a-SiO2 (4.1 OH/nm²), intact adsorbed EtOH, θ = 0.69 nm⁻² by r2SCAN on r2SCAN+rVV10 geometries (remark: one small patch, and a learned potential made the glass; the surface is metastable, as it has a lower form) → vacuum level (VL) shift due to the adsorbate, referenced to the adsorbate-free surface -0.11 eV
Cu_6 on clean α-MoO3(010), lowest total energy among the structures sampled, no cluster-surface reaction by GGA-PBEsol (remark: the same calculation in r2SCAN+rVV10 missed its lab check; may include a change of the surface itself; an atom lies within the surface) → detachment energy of one atom to an isolated adatom 0.46 eV
gaseous Ru(allyl)(CO)2⁻, singlet, anion of: (allyl)dicarbonylruthenium by ωB97X-D3(BJ) → Hirshfeld partial charge on ruthenium 0.04 e, total Hirshfeld charge of the allyl fragment -0.40 e, Hirshfeld partial charge on each coordinated CO -0.32 e
electron-induced cleavage of a free CuCl(N2) molecule into neutral CuCl, the N2⁺ fragment ion and 2 outgoing electrons by B2GP-PLYP-D3(BJ)//ωB97X-D3(BJ) (remark: not checked against measurements) → thermodynamic threshold energy at 0 K 16.73 eV
w-Al0.67Sc0.33N(0001) capacitor (Ir(110) electrodes, shorted, V = 0), 8 cation planes thick, ordered alloy with zigzag chains of the rarer cation, fcc Ir strained to fit the film, abrupt single-domain model, at the interface that the polarization points toward by r2SCAN+rVV10 (remark: not checked against measurements) → areal number density of film Sc to electrode Ir contacts 14.5 per nm², shortest contact distance between film Sc and electrode Ir atoms 2.58 Å, average Sc(film)–Ir(electrode) contact distance 3.01 Å
Ni at the Σ5 (210)[001] symmetric tilt grain boundary in fcc Rh, substituting for Rh 3.7 Å from the boundary plane, one solute atom per 0.81 nm² by r²SCAN (remark: this method missed its lab check) → segregation energy relative to a substitutional site in bulk Rh (negative = favorable segregation) -0.10 eV
clean RuAl(110) slab, surface Ru atom (bonded to 6 Al and 4 Ru, and to O of the adsorbate; level with the adsorbate-free surface's top heavy atom; one of 2 alike) beside adsorbed atomic O, θ = 1.00 nm⁻² by r2SCAN ΔSCF on r2SCAN+rVV10 geometries (remark: its lab check passed, but had no case like this; its calibration, in a metal, may not carry over) → Ru 3d5/2 binding energy (referenced to the Fermi level, calibrated to one measured line) 279.05 eV
CH3CH(CH3)NCCHN* dissociation to CH3C(CH3)NCCHN* + H* on the CoSi(100) surface exposing both Co and Si by optB88-vdW//rev-vdW-DF2 (remark: not checked against measurements) → reaction energy relative to isolated adsorbed species, without coadsorbate interactions 0.61 eV
gas-phase fragmentation of the TeO2(OH)⁻ anion to TeO2⁻ and neutral OH by ωB97M-V//ωB97X-D3(BJ) (remark: not checked against measurements) → ΔE of dissociation at 0 K 3.33 eV
unimolecular decomposition of the free SnHI3 cation to H + SnI3⁺ by ωB97M-V//ωB97X-D3(BJ) (remark: not checked against measurements) → ΔE of dissociation at 0 K 1.26 eV
NiCl2(10-14), reaction Ni(CF3COO)2* → Ni vacancy + Ni(CF3COO)2(g) at a top Ni atom (originally bonded to 5 Cl), 1.44 nm² cell by rev-vdW-DF2//r2SCAN+rVV10 (remark: not checked against measurements; another spin state is close in energy) → E_des(etch product) 2.65 eV
bcc Mo(110) / C2/m CuAl(010) junction, stacking from bottom to top, 19:2 coincidence cell, strain ≤ 0.6%, close-packed rows rotated by 2° from one crystal to the next by GGA-PBEsol (remark: the same calculation in r2SCAN missed its lab check; an idealized interface) → Wad of the Mo/CuAl interface with Mo below 3.73 J/m^2
gaseous W(OMe), name: methoxotungsten by ωB97M-V//ωB97X-D3(BJ) → W(6s) character of the attached electron's orbital at the anion's equilibrium geometry 81 %, W(5d) character of the attached electron's orbital at the anion's equilibrium geometry 5 %, contribution from outside the free atoms' occupied shells to the extra electron's orbital in the optimised anion 12 %, excess-electron orbital RMS radius (optimised anion) 2.4 Å
orthorhombic Ni2Si (space group Pnma), Ni vacancy by RPBE + transition-state theory with r2SCAN vibrations (remark: the same calculation in r2SCAN missed its lab check on diffusion in compounds) → log10 of the defect diffusion coefficient along the b axis in cm²/s at 300 °C -9.4
a 2-atom Bi cluster on bare cubic TaN(100), distorted, lowest form found, unreacted with the surface by GGA-PBEsol (remark: the same calculation in r2SCAN+rVV10 missed its lab check; a soft, vacancy-free slab, unlike the real crystal) → Eb/n relative to isolated adatoms (positive = attractive) 0.21 eV, detachment energy of one atom to an isolated adatom 0.42 eV, average energy per atom needed to remove all atoms of the cluster from the surface to vacuum as free atoms 3.17 eV
isolated He⁰–V⁰ atom pair, lowest-lying electronic state obtained by scalar-relativistic r2SCAN → ε_HOMO(R = 0.6 Å) -4.55 eV, ε_HOMO(R = 0.7 Å) -4.46 eV, ε_HOMO(R = 0.8 Å) -4.28 eV, ε_HOMO(R = 0.9 Å) -4.11 eV, ε_HOMO(R = 1 Å) -3.96 eV, ε_HOMO(R = 1.1 Å) -2.46 eV
CuAu-I GaAlAs2, Sb replacing Al, ordered alloy by DD-RSH-CAM (remark: a charge may not be stable) → acceptor level (1−/0) above Ev 2.00 eV, acceptor level (1−/0) below Ec 0.03 eV
supported Ti_4 cluster on a single layer of WS2, prior to any reaction with the substrate by r2SCAN+rVV10 (remark: this method missed its lab check) → energy of the heaped or upright form less the flat-lying form 0.08 eV
Cu(CF3C(O)CC(CF3)O) fragment adsorbed on the (111) surface of copper by rev-vdW-DF2 → Bader charge on the adsorbate (net) -0.86 e, ΔΦ_ads at an area of 1.41 nm² per adsorbate 0.39 eV, highest adsorbate normal-mode frequency (harmonic approximation) 1503 1/cm
(111) surface of TiN with a full oxygen overlayer where the next nitrogen layer would lie and hydrogen on every third oxygen atom, Al atom (bonded to 2 C and Cl, and to O of the surface) of intact adsorbed AlMe2Cl, θ = 1.08 nm⁻² by RPBE ΔSCF on r2SCAN+rVV10 geometries (remark: not checked against measurements; an idealized termination) → Al 2p3/2 XPS chemical shift vs. gas-phase Al(CH3)2Cl (its Al bonded to 2 C and Cl), corrected by adding the work function of the surface without the adsorbate -3.44 eV
an interstitial O2 molecule in amorphous In-Ga-Zn oxide (In:Ga:Zn = 1:3:2), mean over sites beside voids by HSE06 (relaxed in HSE06) (remark: a learned potential made the glass; not checked against measurements, and a related check on crystals missed) → transition level (2−/0) below Ec 0.75 eV, acceptor level (1−/0) below Ec 0.81 eV, double acceptor level (2−/1−) below Ec 0.69 eV
La,Ti-codoped polar orthorhombic (Pca2_1) ZrO2 with La on 6.25% and Ti on 3.12% of the cation sites and compensating vacancies on 1.56% of the O sites, cell and ions relaxed to zero stress, single Zr29La2TiO63 SQS cell by r2SCAN+rVV10 → ECN of La 6.6, mean bond length around La 2.391 Å, ECN of Zr 6.6, mean bond length around Zr 2.143 Å, ECN of Ti 5.5, mean bond length around Ti 2.004 Å
TiO2 (rutile), (111) film strained 50% of the way to the lattice of SnO2, space group Cc, the ideal rutile cell's axes a ≤ b, single domain at 0 K and fixed strain by LDA (remark: the same calculation in r2SCAN+rVV10 missed its lab check; the cell is polar, so this may be a frozen ferroelectric's response; undoped rutile TiO2 comes out much too soft) → out-of-plane differential permittivity averaged over fields from −1 to +1 MV/cm 246, polarisation response to a 1 MV/cm field normal to the film, in the less polarisable sense 21.33 μC/cm2, energy-storage density W at 1 MV/cm normal to the film in the stiffer sense 9.69 J/cm³
β-Si3N4 (space group P63/m), Zn on Si's site, charge -1, spin 1/2, about Cs symmetry, nucleus: Zn with 4 N at 1.91 to 1.99 Å, part of the defect, 1.99 Å from the atom with the most spin by DD-PBE0 on HSE06 geometries (remark: the isotropic part lacks core polarization) → ⁶⁷Zn isotropic hyperfine interaction A_iso -12.7 MHz, ⁶⁷Zn anisotropic hyperfine constant b (A∥ = a + 2b) -1.84 MHz
B–O bond breaking by H2PO4⁻(aq) in the B(OH)2-OSi(OH)3 cluster model of borosilicate glass, 3 additional explicit H₂O, etchant at 1 mol L⁻¹, alternative pathway (associative) rather than the lowest found by PBE0-D3(BJ)/SMD//B3LYP-D4 (remark: this method missed its lab check) → ΔG‡(25 °C, largest rise from reactants or any earlier minimum) 48.2 kJ/mol
dissociation of adsorbed H2O into OH* and H* on Si-terminated CoSi2(111) by r2SCAN+rVV10//rev-vdW-DF2 (remark: the same calculation in rev-vdW-DF2 missed its lab check) → intrinsic activation energy of the surface step, from the adsorbed reactant 0.38 eV, transition-state energy referenced to the vapour-phase reactant -0.08 eV
4H-SiC, Ge-H pair (Ge_Si–H_i), 4H, q = +1, Si site (4 × C at 1.89–1.90 Å) by r²SCAN → mean Bader charge on 2 C atoms at 3.4 Å from the defect centre -2.77 e, mean Bader charge on 2 Si atoms at 3.9 Å from the defect centre 2.77 e, Bader charge of one Si atom 4.0 Å from the defect center 2.76 e, Bader charge of one Si atom 4.4 Å from the defect center 2.77 e
O-substituted NbSi2(10-12) (Si-terminated, one Si → O, site depth 4.1 Å), O displaced from the lattice site after relaxation by RPBE on rescaled rev-vdW-DF2 geometries (remark: the same calculation in rev-vdW-DF2 missed its lab check on pure metals) → formation energy of substitutional O on the Si site relative to H2O(g) − H2(g) and Si(s) 3.04 eV
gas-phase dissociative electron attachment e⁻ + BaMe → Ba + CH3⁻ by PBE0-D3(BJ)//ωB97X-D3(BJ) (remark: not checked against measurements) → thermodynamic threshold energy at 0 K 2.00 eV
gaseous SiH2(iPr)⁺, singlet, cation of: dihydrido(isopropyl)silicon by ωB97X-D3(BJ) → Hirshfeld partial charge on silicon 0.61 e, q_Hirshfeld of each terminal H on the central Si 0.00 e, net charge on the isopropyl ligand from Hirshfeld population analysis 0.39 e
interstitial Li solute atom in hydrogenated amorphous silicon carbonitride SiCN:H (21% H), charge q = +1, EF − E_VBM = Eg/2, mean of the per-cell minimum-energy sites by r²SCAN (remark: not checked against measurements; the glass is a bond-switching model; the guest binds to a flaw of the glass in some cells; the glass settled further in some cells) → solution energy referenced to bulk Li -1.18 eV, dissolution energy with respect to a free Li atom -2.76 eV
the reaction CCHCHCO* → CCCHCO* + H* on W(110) by r2SCAN+rVV10//rev-vdW-DF2 (remark: not checked against measurements) → reaction energy relative to isolated adsorbed species, without coadsorbate interactions -0.04 eV